First-principles data

crystal; symmetry; case; method; remark; isotropic part of the ²⁵Mg hyperfine tensor [MHz]; b(²⁵Mg) = (A∥ − a)/2 [MHz]
MgO; Fm-3m; Na on Mg's site next to Ti on Mg's site, charge 0, spin 1/2, about Cs symmetry, nucleus: Mg with 6 O at 2.08 to 2.13 Å, 2.98 Å from the atom with the most spin, mean of 2 alike; r2SCAN on HSE06 geometries; the isotropic part lacks core polarization; -0.52; -0.15